- C4H8Cl2NpO3 (C2/c): r2SCAN+rVV10 vibrational free energy F_vib at T = 50 K 192 meV/atom, vibrational free energy F_vib at T = 100 K 190 meV/atom, vibrational free energy F_vib at T = 200 K 181 meV/atom, vibrational free energy F_vib at T = 298 K 168 meV/atom, vibrational free energy F_vib at T = 600 K 106 meV/atom, vibrational free energy F_vib at T = 1000 K -16 meV/atom
- MgRu2O8 (P1): r2SCAN+rVV10 vibrational free energy F_vib at T = 50 K 69 meV/atom, vibrational free energy F_vib at T = 100 K 66 meV/atom, vibrational free energy F_vib at T = 200 K 52 meV/atom, vibrational free energy F_vib at T = 298 K 30 meV/atom, vibrational free energy F_vib at T = 600 K -72 meV/atom, vibrational free energy F_vib at T = 1000 K -260 meV/atom
- SrZrTeO6 (P312): DFT (r2SCAN) vibrational free energy F_vib at T = 50 K 67 meV/atom, vibrational free energy F_vib at T = 100 K 66 meV/atom, vibrational free energy F_vib at T = 200 K 56 meV/atom, vibrational free energy F_vib at T = 298 K 39 meV/atom, vibrational free energy F_vib at T = 600 K -50 meV/atom, vibrational free energy F_vib at T = 1000 K -221 meV/atom
- lenaite (AgFeS2): DFT (r2SCAN) vibrational free energy F_vib at T = 50 K 34 meV/atom, vibrational free energy F_vib at T = 100 K 29 meV/atom, vibrational free energy F_vib at T = 200 K 8 meV/atom, vibrational free energy F_vib at T = 298 K -23 meV/atom, vibrational free energy F_vib at T = 600 K -160 meV/atom, vibrational free energy F_vib at T = 1000 K -401 meV/atom
- CuC2N3 (Cmcm): r2SCAN+rVV10 vibrational free energy F_vib at T = 50 K 113 meV/atom, vibrational free energy F_vib at T = 100 K 110 meV/atom, vibrational free energy F_vib at T = 200 K 98 meV/atom, vibrational free energy F_vib at T = 298 K 79 meV/atom, vibrational free energy F_vib at T = 600 K -10 meV/atom, vibrational free energy F_vib at T = 1000 K -176 meV/atom
- SrLaMgTaO6 (Pc): DFT (r2SCAN) vibrational free energy F_vib at T = 50 K 60 meV/atom, vibrational free energy F_vib at T = 100 K 58 meV/atom, vibrational free energy F_vib at T = 200 K 48 meV/atom, vibrational free energy F_vib at T = 298 K 29 meV/atom, vibrational free energy F_vib at T = 600 K -64 meV/atom, vibrational free energy F_vib at T = 1000 K -245 meV/atom
- β-CaCr2O4: r2SCAN+U vibrational free energy F_vib at T = 50 K 73 meV/atom, vibrational free energy F_vib at T = 100 K 73 meV/atom, vibrational free energy F_vib at T = 200 K 68 meV/atom, vibrational free energy F_vib at T = 298 K 56 meV/atom, vibrational free energy F_vib at T = 600 K -15 meV/atom, vibrational free energy F_vib at T = 1000 K -164 meV/atom
- fluorite-type AuGa2: DFT (r2SCAN) vibrational free energy F_vib at T = 50 K 21 meV/atom, vibrational free energy F_vib at T = 100 K 14 meV/atom, vibrational free energy F_vib at T = 200 K -13 meV/atom, vibrational free energy F_vib at T = 298 K -51 meV/atom, vibrational free energy F_vib at T = 600 K -213 meV/atom, vibrational free energy F_vib at T = 1000 K -488 meV/atom
- K2Ag2GeS4 (Fddd): DFT (r2SCAN) vibrational free energy F_vib at T = 50 K 29 meV/atom, vibrational free energy F_vib at T = 100 K 23 meV/atom, vibrational free energy F_vib at T = 200 K -1 meV/atom, vibrational free energy F_vib at T = 298 K -36 meV/atom, vibrational free energy F_vib at T = 600 K -186 meV/atom, vibrational free energy F_vib at T = 1000 K -443 meV/atom
- AgAu2F12 (P-1): r2SCAN+rVV10 vibrational free energy F_vib at T = 50 K 54 meV/atom, vibrational free energy F_vib at T = 100 K 50 meV/atom, vibrational free energy F_vib at T = 200 K 35 meV/atom, vibrational free energy F_vib at T = 298 K 11 meV/atom, vibrational free energy F_vib at T = 600 K -99 meV/atom, vibrational free energy F_vib at T = 1000 K -302 meV/atom
- MgCdSeS (R3m): r2SCAN+rVV10 vibrational free energy F_vib at T = 50 K 33 meV/atom, vibrational free energy F_vib at T = 100 K 28 meV/atom, vibrational free energy F_vib at T = 200 K 8 meV/atom, vibrational free energy F_vib at T = 298 K -23 meV/atom, vibrational free energy F_vib at T = 600 K -159 meV/atom, vibrational free energy F_vib at T = 1000 K -398 meV/atom
- ZnSeO3 (Pnma): DFT (r2SCAN) vibrational free energy F_vib at T = 50 K 63 meV/atom, vibrational free energy F_vib at T = 100 K 61 meV/atom, vibrational free energy F_vib at T = 200 K 50 meV/atom, vibrational free energy F_vib at T = 298 K 32 meV/atom, vibrational free energy F_vib at T = 600 K -61 meV/atom, vibrational free energy F_vib at T = 1000 K -240 meV/atom
- BaYF5 (C2/c): DFT (r2SCAN) vibrational free energy F_vib at T = 50 K 43 meV/atom, vibrational free energy F_vib at T = 100 K 40 meV/atom, vibrational free energy F_vib at T = 200 K 27 meV/atom, vibrational free energy F_vib at T = 298 K 4 meV/atom, vibrational free energy F_vib at T = 600 K -109 meV/atom, vibrational free energy F_vib at T = 1000 K -316 meV/atom
- Li4Ca3Si2N6 (C2/m): DFT (r2SCAN) vibrational free energy F_vib at T = 50 K 80 meV/atom, vibrational free energy F_vib at T = 100 K 80 meV/atom, vibrational free energy F_vib at T = 200 K 74 meV/atom, vibrational free energy F_vib at T = 298 K 61 meV/atom, vibrational free energy F_vib at T = 600 K -9 meV/atom, vibrational free energy F_vib at T = 1000 K -157 meV/atom
- CsBa2Cr2F11 (I4/mmm): r2SCAN+U vibrational free energy F_vib at T = 50 K 46 meV/atom, vibrational free energy F_vib at T = 100 K 43 meV/atom, vibrational free energy F_vib at T = 200 K 27 meV/atom, vibrational free energy F_vib at T = 298 K 1 meV/atom, vibrational free energy F_vib at T = 600 K -116 meV/atom, vibrational free energy F_vib at T = 1000 K -328 meV/atom
- V2O3F (Cmcm): r2SCAN+U vibrational free energy F_vib at T = 50 K 72 meV/atom, vibrational free energy F_vib at T = 100 K 71 meV/atom, vibrational free energy F_vib at T = 200 K 65 meV/atom, vibrational free energy F_vib at T = 298 K 51 meV/atom, vibrational free energy F_vib at T = 600 K -25 meV/atom, vibrational free energy F_vib at T = 1000 K -181 meV/atom
- MnGaAlO4 (Cmcm): r2SCAN+U vibrational free energy F_vib at T = 50 K 74 meV/atom, vibrational free energy F_vib at T = 100 K 72 meV/atom, vibrational free energy F_vib at T = 200 K 65 meV/atom, vibrational free energy F_vib at T = 298 K 50 meV/atom, vibrational free energy F_vib at T = 600 K -29 meV/atom, vibrational free energy F_vib at T = 1000 K -188 meV/atom
- Ca4N2S (Cmcm): DFT (r2SCAN) vibrational free energy F_vib at T = 50 K 46 meV/atom, vibrational free energy F_vib at T = 100 K 44 meV/atom, vibrational free energy F_vib at T = 200 K 32 meV/atom, vibrational free energy F_vib at T = 298 K 11 meV/atom, vibrational free energy F_vib at T = 600 K -94 meV/atom, vibrational free energy F_vib at T = 1000 K -292 meV/atom
- orthorhombic ZnSb (Pbca): DFT (r2SCAN) vibrational free energy F_vib at T = 50 K 21 meV/atom, vibrational free energy F_vib at T = 100 K 15 meV/atom, vibrational free energy F_vib at T = 200 K -11 meV/atom, vibrational free energy F_vib at T = 298 K -49 meV/atom, vibrational free energy F_vib at T = 600 K -209 meV/atom, vibrational free energy F_vib at T = 1000 K -482 meV/atom
- Ag6TaF12 (R-3): DFT (r2SCAN) vibrational free energy F_vib at T = 50 K 34 meV/atom, vibrational free energy F_vib at T = 100 K 28 meV/atom, vibrational free energy F_vib at T = 200 K 4 meV/atom, vibrational free energy F_vib at T = 298 K -30 meV/atom, vibrational free energy F_vib at T = 600 K -175 meV/atom, vibrational free energy F_vib at T = 1000 K -426 meV/atom
- SrAg2GeS4 (I222): DFT (r2SCAN) vibrational free energy F_vib at T = 50 K 31 meV/atom, vibrational free energy F_vib at T = 100 K 25 meV/atom, vibrational free energy F_vib at T = 200 K 2 meV/atom, vibrational free energy F_vib at T = 298 K -32 meV/atom, vibrational free energy F_vib at T = 600 K -178 meV/atom, vibrational free energy F_vib at T = 1000 K -430 meV/atom
- MgBr2 (P-3m1): r2SCAN+rVV10 vibrational free energy F_vib at T = 50 K 27 meV/atom, vibrational free energy F_vib at T = 100 K 22 meV/atom, vibrational free energy F_vib at T = 200 K 0.0 meV/atom, vibrational free energy F_vib at T = 298 K -34 meV/atom, vibrational free energy F_vib at T = 600 K -180 meV/atom, vibrational free energy F_vib at T = 1000 K -433 meV/atom
- BaSrMgAs2 (Cmc21): r2SCAN+rVV10 vibrational free energy F_vib at T = 50 K 25 meV/atom, vibrational free energy F_vib at T = 100 K 20 meV/atom, vibrational free energy F_vib at T = 200 K -4 meV/atom, vibrational free energy F_vib at T = 298 K -38 meV/atom, vibrational free energy F_vib at T = 600 K -188 meV/atom, vibrational free energy F_vib at T = 1000 K -446 meV/atom
- ZnRh2Se4 (Fd-3m): DFT (r2SCAN) vibrational free energy F_vib at T = 50 K 33 meV/atom, vibrational free energy F_vib at T = 100 K 30 meV/atom, vibrational free energy F_vib at T = 200 K 13 meV/atom, vibrational free energy F_vib at T = 298 K -15 meV/atom, vibrational free energy F_vib at T = 600 K -142 meV/atom, vibrational free energy F_vib at T = 1000 K -370 meV/atom